Simulation summary

## SrFe(AsO4)2 (C2/m)
r²SCAN+U results
electron density of states mass: 11 m_e
effective density of conduction states at 300 K: 9.4e+20 per cm³
distance to the next conduction band of its spin: 1.52 eV
hole mass: 3.8 m_e
hole density of states mass: 6.3 m_e
effective density of valence states at 300 K: 4e+20 per cm³

## Cs3MnCl5 (I4/mcm)
r²SCAN+U+rVV10 results
electron density of states mass: 16 m_e
effective density of conduction states at 300 K: 1.7e+21 per cm³
distance to the next conduction band of its spin: 0.00 eV
hole mass: 6.2 m_e
hole density of states mass: 8.4 m_e
effective density of valence states at 300 K: 6.1e+20 per cm³

## zircon-type ytterbium arsenate
r2SCAN results
electron density of states mass: 36 m_e
effective density of conduction states at 300 K: 5.5e+21 per cm³
distance to the next conduction band of its spin: 0.00 eV
hole mass: 14 m_e
hole density of states mass: 13 m_e
effective density of valence states at 300 K: 1.2e+21 per cm³

## Ca2Fe2Si5O14(OH) (P-1)
r²SCAN+U results
electron density of states mass: 22 m_e
effective density of conduction states at 300 K: 2.7e+21 per cm³
distance to the next conduction band of its spin: 0.00 eV
hole density of states mass: 17 m_e
effective density of valence states at 300 K: 1.8e+21 per cm³
distance to the next valence band of its spin: 0.04 eV